Computed values

1. Ca1 O2 (I4₁/amd, tetragonal): HSE12 (remark: doubtful: it includes the strain energy of another functional's geometry) ΔE relative to I4/mmm 895.4 meV atom⁻¹